{"compound": "monoclinic potassium copper silver carbide (K3CuAg2C6)", "space_group": "C2/m, No. 12", "method": "PET-MAD-S 1.6+D3(BJ) (machine-learned potential)", "VRH shear modulus G [GPa]": 16.46, "Young's modulus (Voigt–Reuss–Hill average) [GPa]": 42.54, "maximum phonon frequency at Γ (simulation cell) [cm-1]": 2002, "enthalpy of mixing ΔH_mix from the P4/mmm end members KCuC2 and KAgC2 [meV/atom]": 1.877, "νH": 0.292, "vL (polycrystal) [km s⁻¹]": 4.432}
{"compound": "orthorhombic HfRuNiZn intermetallic", "space_group": "Pmmm, No. 47", "method": "PET-OMat-S (machine-learned potential)", "VRH shear modulus G [GPa]": 72.05, "Young's modulus (Voigt–Reuss–Hill average) [GPa]": 189.2, "νH": 0.313, "vL (polycrystal) [km s⁻¹]": 4.805, "transverse acoustic velocity vT in polycrystalline form [km s⁻¹]": 2.508, "elastic-constant Debye temperature TD [K]": 341.6}
{"compound": "trigonal Ga1 Sb1 Si1", "space_group": "P-3m1, No. 164", "method": "HSE", "VRH shear modulus G [GPa]": 41.94, "Young's modulus (Voigt–Reuss–Hill average) [GPa]": 103.0, "c11 [GPa]": 119.5, "c12 [GPa]": 34.74, "c13 [GPa]": 29.03, "c33 [GPa]": 144.7}
{"compound": "orthorhombic Al5 As2 P2 Sb1", "space_group": "Imm2, No. 44", "method": "PET-OMAD-S (machine-learned potential)", "VRH shear modulus G [GPa]": 35.29, "Young's modulus (Voigt–Reuss–Hill average) [GPa]": 90.52, "νH": 0.283, "calculated Vickers hardness (empirical relation) [GPa]": 5.328, "vL (polycrystal) [km s⁻¹]": 5.864, "transverse acoustic velocity vT in polycrystalline form [km s⁻¹]": 3.228}
{"compound": "Ga3Al2N4P", "space_group": "Cm", "method": "PET-OMat-S (machine-learned potential)", "VRH shear modulus G [GPa]": 82.11, "Young's modulus (Voigt–Reuss–Hill average) [GPa]": 206.7, "νH": 0.258, "calculated Vickers hardness (empirical relation) [GPa]": 12.40, "vL (polycrystal) [km s⁻¹]": 7.423, "transverse acoustic velocity vT in polycrystalline form [km s⁻¹]": 4.237}
{"compound": "rhombohedral As2 Ga4 In1 P3", "space_group": "R3m, No. 160", "method": "MACE-MPA-0 (machine-learned potential)", "VRH shear modulus G [GPa]": 36.61, "Young's modulus (Voigt–Reuss–Hill average) [GPa]": 93.57, "c11 [GPa]": 125.2, "c12 [GPa]": 45.67, "c13 [GPa]": 39.16, "c33 [GPa]": 133.9}
{"compound": "orthorhombic Mn2FeNi intermetallic", "space_group": "Pmm2, No. 25", "method": "MACE-MPA-0 (machine-learned potential)", "VRH shear modulus G [GPa]": 84.42, "Young's modulus (Voigt–Reuss–Hill average) [GPa]": 214.2, "νH": 0.269, "vL (polycrystal) [km s⁻¹]": 5.588, "transverse acoustic velocity vT in polycrystalline form [km s⁻¹]": 3.143, "elastic-constant Debye temperature TD [K]": 469.6}
{"compound": "Ag3CuAl2", "space_group": "P3m1", "method": "EAM (force field)", "VRH shear modulus G [GPa]": 30.49, "Young's modulus (Voigt–Reuss–Hill average) [GPa]": 83.17, "c11 [GPa]": 157.9, "c12 [GPa]": 91.19, "c13 [GPa]": 67.40, "c33 [GPa]": 153.0}
{"compound": "orthorhombic Al1 Ba4 Ga1 In2 O10", "space_group": "Imm2, No. 44", "method": "r²SCAN", "VRH shear modulus G [GPa]": 56.80, "Young's modulus (Voigt–Reuss–Hill average) [GPa]": 145.8, "maximum phonon frequency at Γ (simulation cell) [cm-1]": 812.4, "νH": 0.284, "vL (polycrystal) [km s⁻¹]": 5.528, "transverse acoustic velocity vT in polycrystalline form [km s⁻¹]": 3.037}
{"compound": "monoclinic beryllium zinc cadmium telluride (BeZn2CdTe4)", "space_group": "Pm, No. 6", "method": "PET-MAD-S 1.6 (machine-learned potential)", "VRH shear modulus G [GPa]": 23.15, "Young's modulus (Voigt–Reuss–Hill average) [GPa]": 59.65, "νH": 0.289, "vL (polycrystal) [km s⁻¹]": 3.740, "transverse acoustic velocity vT in polycrystalline form [km s⁻¹]": 2.039, "elastic-constant Debye temperature TD [K]": 221.8}
{"compound": "trigonal Ag1 Br6 Ge1 Tl1", "space_group": "P312, No. 149", "method": "GGA-PBEsol", "VRH shear modulus G [GPa]": 5.36, "Young's modulus (Voigt–Reuss–Hill average) [GPa]": 14.58, "c11 [GPa]": 32.04, "c12 [GPa]": 21.39, "c13 [GPa]": 12.07}
{"compound": "orthorhombic TiTaPdAl3 intermetallic", "space_group": "Amm2, No. 38", "method": "MACE-MPA-0 (machine-learned potential)", "VRH shear modulus G [GPa]": 60.60, "Young's modulus (Voigt–Reuss–Hill average) [GPa]": 161.2, "νH": 0.330, "vL (polycrystal) [km s⁻¹]": 5.708, "transverse acoustic velocity vT in polycrystalline form [km s⁻¹]": 2.877, "elastic-constant Debye temperature TD [K]": 383.3}